formula & symmetry & system & functional & remark & result \\
\hline
an O vacancy near the interface of amorphous Al2O3 on amorphous InGaZn4O7 & - & 0.2 Å into the amorphous Al2O3 from interface 1, at a site bonded to 1 Al + 1 Ga + 2 Zn & TASK & one site in one model; one charge is only metastable; a nearby site is lower; a lower state of another sort isn't counted; not converged with the cell's size; a lower structure may be missing; the same calculation in HSE06 missed its lab check & transition level above valence band of amorphous InGaZn4O7 (+2/+1) 2.36 eV \\
S–Tl pair (neutral atoms, isolated) & - & lowest electronic state found, positive if the Tl end is positive & scalar-relativistic r2SCAN & - & dipole moment (2.2 Å apart) 3.56 D \\
bare W(110) & - & reaction HfCl4 → HfCl3* + Cl* at a full inhibitor layer of hexanethiol (bound by HexSH → C6H13S* + ½ H2; 6.1 per nm²), less one molecule per cell,, 1.48 nm² cell, gas at 10 Pa & transition-state theory on r2SCAN+rVV10 & not checked against measurements; from a constrained structure, not a true saddle; the inhibitors move aside, over an unknown barrier; the reference layer relaxed to a lower form; the top may be a constrained point on the way into the layer; with estimated vibrations & log10 of the net rate per site in s⁻¹, ignoring competing reactions (150 °C) -15.4; log10 of the net rate per site in s⁻¹, ignoring competing reactions (250 °C) -12.6; log10 of the net rate per site in s⁻¹, ignoring competing reactions (350 °C) -10.6 \\
GaAs (F-43m) with Cd on 6.25% of the Ga sites (1.4×10²¹ cm⁻³) & - & periodic array of neutral dopants, at the undoped r2SCAN lattice, no spin-orbit coupling & LAK on r2SCAN geometries & not checked against measurements & Fermi level below the valence band edge 0.298 eV; Fermi level below the conduction band edge 1.633 eV \\
amorphous HfO2 with 6.7 OH per nm² & - & reaction HfCp(NMe2)3 → HfCp(NMe2)3* (between the inhibitors; HfCp(NMe2)3 = (cyclopentadienyl)tris(dimethylamido)hafnium) at a full inhibitor layer of 1,3-dimethylimidazol-2-ylidene (bound by IMe + H* → C5H9N2*; 0.8 per nm²), 1.19 nm² cell & rev-vdW-DF2//r2SCAN+rVV10 & not checked against measurements; one patch of a glass that a learned potential made & reaction energy (from the separated reactants to the adsorbed products) -1.50 eV \\
Os$_2$Al$_3$ intermetallic & I4/mmm, no. 139 & antisite disorder, long-range order parameter 0.75, where 1 is ordered and 0 random, begun with parallel moments & LDA on PBEsol geometries & - & mean size of an atom's magnetic moment 0.01 μB; largest size of an atom's magnetic moment 0.74 μB \\
interstitial O in amorphous In-Ga-Zn oxide (In:Ga:Zn = 2:1:1) & - & at a site where it rests at charge 0 as a peroxide ion, with O bonded to In at 2.25 Å, In at 2.27 Å, In at 2.28 Å, and O bonded to In at 2.15 Å, In at 2.59 Å & DD-PBE0 & a learned potential made the glass; not checked against measurements, and a related check on crystals missed; one site in one model & transition level below conduction band (0/-2) 1.62 eV; transition level above valence band (0/-2) 1.70 eV \\
wz-Al$_{0.67}$Sc$_{0.33}$N:Mg,Si with 8.33% Mg and 8.33% Si as percentages of all cation sites & - & stress-free, one quasi-random Al24Sc16Si4Mg4N48 cell & HSE06 & the same calculation in r2SCAN+rVV10 missed its lab check & optical permittivity perpendicular to c 4.75; optical permittivity along c 4.98 \\
Y–Tl pair (neutral atoms, isolated) & - & lowest electronic state found, spin-unrestricted & scalar-relativistic Hartree-Fock & unlike r2SCAN's & net number of unpaired spins (1.5 Å apart) 4; net number of unpaired spins (1.6 Å apart) 4; net number of unpaired spins (1.8 Å apart) 4; net number of unpaired spins (2 Å apart) 4; net number of unpaired spins (2.2 Å apart) 4 \\
iPr-dad adsorbed on Co/Si-terminated CoSi(100) & - & iPr-dad: 1,4-diisopropyl-1,4-diazabutadiene & optB88-vdW//rev-vdW-DF2 & the same calculation in rev-vdW-DF2 missed its lab check on binding energies & harmonic free energy of adsorption at 10 Pa (200 °C) -1.18 eV; harmonic free energy of adsorption at 10 Pa (300 °C) -0.85 eV; harmonic free energy of adsorption at 10 Pa (400 °C) -0.53 eV \\
H$_2$* on Si-terminated IrSi(011) (setting with b < a < c) & - & - & detailed balance with unit sticking on rev-vdW-DF2 & this method missed its lab check on binding energies & log10 of the desorption rate constant in s⁻¹ (200 °C) 11.8; log10 of the desorption rate constant in s⁻¹ (300 °C) 11.7; log10 of the desorption rate constant in s⁻¹ (400 °C) 11.6 \\
α-cristobalite SiO2(101) with 4.9 single silanols per nm² & - & Hf atom (in C6H20HfN3O3Zr; bonded to 2 O and 3 N) of the adsorbed product of the step Zr-O-H* + Hf(NMe2)4 → Zr-O-Hf(NMe2)3* + HNMe2 (earlier: ZrCl4 binds at O-H and loses Cl as HCl, then H2O replaces the grafted group's Cl with OH, releasing HCl (three times)), coverage 0.61 per nm² & PBEsol ΔSCF on r2SCAN+rVV10 geometries & not checked against measurements; the product may have lower forms; less sure for a transition metal in a compound & core-level Hf 4f7/2 binding-energy shift (relative to Hf bonded to 4 N in gaseous Hf(NMe2)4) 0.57 eV \\
amorphous InGaZnO4 & - & Zn atom (bonded to 4 O at 1.93 to 2.01 Å), defect-free, quenched sample 5 & r2SCAN & such values missed their lab check; a learned potential made the glass & quadrupole coupling C_Q of ⁶⁷Zn -8.3 MHz; field-gradient asymmetry η 0.17 \\
ordered Mg$_{0.75}$Hg$_{0.25}$ & P6$_3$/mmc, no. 194 & r2SCAN structure & LAK & - & product ρλ of resistivity and mean free path (constant mean free path, along a) 17.2 ×10⁻¹⁶ Ω m²; product ρλ of resistivity and mean free path (constant mean free path, along c) 23.9 ×10⁻¹⁶ Ω m²; product ρλ of resistivity and mean free path (constant mean free path, from the conductivity's mean over directions) 18.9 ×10⁻¹⁶ Ω m² \\
dissociative attachment of a free electron to SiHClI$_2$ (gas phase, products SiHI$_2$⁻ and Cl) & - & - & B2GP-PLYP-D3(BJ)//ωB97X-D3(BJ) & not checked against measurements & thermochemical threshold energy at 0 K 1.70 eV \\
amorphous Si$_3$N$_4$ film surface with NH$_2$ and NH site densities of 4.3 and 4.3 nm⁻², respectively & - & reaction N-H* + Ru(cymene)(chd) → N-Ru(cymene)(chd·H)* (Ru(cymene)(chd) = (1,3-cyclohexadiene)(p-cymene)ruthenium) at a full inhibitor layer of acetylacetone (enol) (bound by Hacac + NH2* → C5H7O2* + NH3; 3.4 per nm²), 1.16 nm² cell & HSE06-D3(BJ)//r2SCAN+rVV10 & not checked against measurements; from a constrained structure, not a true saddle; its edge-sharing tetrahedra may be unusually reactive; one patch of a glass that a learned potential made; the slab has a lower form & transition-state energy (relative to the separated reactants) 5.32 eV; activation barrier (from the adsorbed state) 6.15 eV; shift of the transition-state energy by the inhibitor (inhibited less uninhibited surface, each at its best site) 4.68 eV \\